Calculated properties

clean (0001) facet of Ru, reaction [C6H6N]* + Ru(dmbd)(CO)3 → [C6H6N]Ru(dmbd)(CO)2* + CO (Ru(dmbd)(CO)3 = tricarbonyl(2,3-dimethylbutadiene)ruthenium) at a full inhibitor layer of aniline (bound by aniline → C6H6N* + ½ H2; 1.9 per nm²), 1.57 nm² supercell, gas pressure 10 Pa by transition-state theory on rev-vdW-DF2//r2SCAN+rVV10 (remark: not checked against measurements; from a constrained structure, not a true saddle; with estimated vibrations) → common logarithm of the forward reaction rate coefficient (per second, from the adsorbed state) at 250 °C 6.3